DFT results

MoRe16OsAs42 (Cm), (100) face; r2SCAN; r²SCAN adsorption energy E_ads of molecularly adsorbed H2 -0.58 eV
LuPuO4 (I41/amd); r2SCAN; volume 12.2 Å3/atom